Computed values

Q: What does HSE06 hybrid DFT give for Fe5Al3 (space group Cmmm) (remark: doubtful: it includes the strain energy of another functional's geometry)?
A: The heat of formation is 0.05 eV/atom.

Q: What does MGGAC give for the (100) surface of HfTi2Si2 (space group P4/mbm) (6.9 Å film)?
A: The calculated band gap is 0.00 eV.